At the r2SCAN level, Sc2NbRu5B2 (P4/mbm) shows a bulk resistivity times mean free path along the axis where the product is largest of 21.9 ×10⁻¹⁶ Ω m².
According to r2SCAN, ordered Zr0.5Ti0.5Pt3 (P6_3/mmc) has a free-carrier plasma energy without interband screening of 1.78 eV, a smallest principal Drude plasma energy ħω_p of 1.39 eV, a lowest plasmon frequency of 12.43 eV, a total solar absorptance of an opaque surface of 42 %, a daylight transmission at 10 nm thickness of 10 % and a hyperbolic window width of 0.00 eV.